Calculated properties

formula  space group  system  theory  remark  result
α-quartz SiO2  P3221  Al on Si's site next to Ge on Si's site, net spin 2 μB at charge +1 and 1 μB at charge 0, in a metastable form at charge +1  HSE06  the pair isn't bound at some charges; such energies were too low in their lab check  vertical emission energy if radiative (electron capture at charge +1) 6.77 eV; vertical photoionization energy (hole release from charge +1) 1.06 eV
polar orthorhombic HfO₂  Pca2₁  point defect C_O, O site with 4 Hf ligands, mean bond length 2.18 Å, net spin moment 0 μB when the charge is +4 and 1 μB when it is +3, metastable geometry at charge +4  HISS  it has rearranged away from the named sites; such values missed their lab check  vertical emission energy if radiative (electron capture at charge +4) 2.33 eV; vertical photoionization energy (electron release from charge +3) 5.67 eV; vertical emission energy if radiative (hole capture at charge +3) 1.30 eV; vertical photoionization energy (hole release from charge +4) 4.63 eV
c-Si  -  nearest-neighbor Nᵢ–C_Si pair, net magnetization 0 μB (q = +1), 1 μB (q = 0)  HSE06  such energies were too low in their lab check  vertical emission energy if radiative (electron capture at charge +1) 0.54 eV; vertical photoionization energy (electron release from charge 0) 0.95 eV; vertical emission energy if radiative (hole capture at charge 0) 0.19 eV; vertical photoionization energy (hole release from charge +1) 0.60 eV
cubic diamond (C)  -  point defect W_C, net magnetization 2 μB (q = 0), 1 μB (q = -1)  DD-r2SCAN  such values missed their lab check  vertical emission energy if radiative (electron capture at charge 0) 1.07 eV; vertical photoionization energy (electron release from charge -1) 1.13 eV; vertical emission energy if radiative (hole capture at charge -1) 4.46 eV; vertical photoionization energy (hole release from charge 0) 4.51 eV